DFT results

We ran DFT (LDA) on double perovskite strontium aluminum tantalate (remark: doubtful: it includes the strain energy of another functional's geometry) and found that its energy relative to the P4/mmm (form 1) structure is -48.68 meV/atom.